DFT results

formula  system  method  remark  result
dimerized Ge(100)-(2×1) surface saturated with one H atom per dimer atom  reaction MoF6 → MoF5* + F*, slab cell with a surface area of 1.28 nm²  r2SCAN+rVV10  -  bond distance of the new Mo-Ge bond in the final state 3.07 Å; bond distance of the new F-Ge bond in the final state 1.97 Å
OH-terminated amorphous HfO2 (6.7 OH nm⁻²)  reaction [C6H6N]* + Hf(NO3)4 → NO3* + [C6H6N]Hf(NO3)3 at a full inhibitor layer of aniline (bound by aniline + OH* → C6H6N* + H2O; 4.2 per nm²), less one molecule per cell,, slab cell with a surface area of 1.19 nm²  optB88-vdW//r2SCAN+rVV10  not checked against measurements; one patch of a glass that a learned potential made  overall energy change of reaction from isolated reactants to isolated products 0.24 eV